We ran optB88-vdW//rev-vdW-DF2 on Mo(cyclo[CCHCHCHCH]) adsorbed on Mo/N-terminated β-Mo2N(001) (remark: the same calculation in rev-vdW-DF2 missed its lab check) and found that its formation energy relative to Mo(s), CH4(g) and H2(g) is 5.55 eV.
When the gas-phase reaction Ru(EtCp)(dmpd) + Si(NH2)4 → Ru(NHSi(NH2)3)(dmpd) + EtCpH (second reactant: a molecular model of an amino group; surface modeled: silicon nitride; EtCpH: 1-ethylcyclopentadiene, dmpd: 2,4-dimethylpentadienyl) is calculated with transition-state theory with Eckart tunneling on r2SCAN-D4//ωB97X-D3(BJ) (remark: not checked against measurements; another of the model's groups binds in the highest saddle, which may lie too low), the log10 k_HPL at 100 °C (k in cm³/molecule/s) is -35.0, the log10 k_HPL at 200 °C (k in cm³/molecule/s) is -31.1, the log10 k_HPL at 300 °C (k in cm³/molecule/s) is -28.5 and the log10 k_HPL at 400 °C (k in cm³/molecule/s) is -26.7.
When gaseous IrCp(CO)2 (name: dicarbonyl(cyclopentadienyl)iridium) is calculated with binary-encounter-Bethe (BEB) theory on Hartree-Fock orbitals with an ωB97M-V threshold (remark: not checked against measurements; Hartree-Fock's electronic state may differ from DFT's), the total cross section for ionization by electron impact at 8 eV is 0.0716 Å², the total cross section for ionization by electron impact at 10 eV is 0.526 Å², the total cross section for ionization by electron impact at 12 eV is 1.40 Å², the total cross section for ionization by electron impact at 15 eV is 3.16 Å², the total cross section for ionization by electron impact at 20 eV is 6.81 Å² and the total cross section for ionization by electron impact at 30 eV is 13.2 Å².
When the reaction Si-O + HCl → Si-Cl + H-O of one molecule with one Si-O bond in amorphous Si-O-C network in which 9% of the atoms are C and none are H (model stoichiometry Si42C10O64) (site selected as typical, Si–O distance 1.63 Å, first shell of 4 O for the attacked Si and 2 Si for the leaving O, Si–O–Si = 134°) is calculated with PBE0-D3(BJ) on r2SCAN+rVV10 geometries (remark: barely checked against measurements; the glass is a bond-switching model; probably about 0.2 eV too low, to judge by coupled cluster on molecules; the attacked bond doesn't fully break), the reaction barrier measured from the free molecule and the empty glass is 1.61 eV and the energy barrier relative to the most stable pre-reaction complex at the bond is 0.67 eV.
When dissociation of adsorbed cyclo[C(CH2CH3)CH2CH2CH2CH] into cyclo[C(CH2CH3)CH2CH2CHCH]* and H* on Ir(211) is calculated with RPBE//rev-vdW-DF2, the energy barrier for the surface reaction from the adsorbed initial state is 0.32 eV and the transition-state energy referenced to the vapor-phase reactant is -0.46 eV.
When a vacuum-separated HfO2 (001) slab containing 2 cation planes and constructed from the non-centrosymmetric orthorhombic structure (space group Pca2_1) (polar axis [001], coverage of 2 H2O per 26 Å² on each face, with 1 H⁺ per 26 Å² shifted from the positive face to the negative face) is calculated with r2SCAN+rVV10 (remark: not checked against measurements; sensitive to the arrangement of H; the k-mesh can miss a band edge), the bulk-referenced electron affinity (positive polarization face) is 1.02 eV and the bulk-referenced electron affinity (negative polarization face) is 1.17 eV.
We ran PW6B95-D3(BJ)//ωB97X-D3(BJ) on the association complex formed by SiCl(CH3)3 and AlCl3 in the gas phase before they exchange ligands to yield SiCl2(CH3)2 and Al(CH3)Cl2 (singlet spin state) (remark: not checked against measurements) and found that its relative enthalpy at 298 K (vs. separated reactants) is -71.8 kJ mol⁻¹.
When an O atom (bonded to 1 In, 1 Ga and 2 Zn at 1.86 to 2.19 Å) in amorphous-phase InGaZnO4 (pristine structure from quench run 2) is calculated with HSE06 on r2SCAN geometries (remark: such values missed their lab check; a learned potential made the glass), the nuclear quadrupole coupling constant C_Q of ¹⁷O is 4.99 MHz.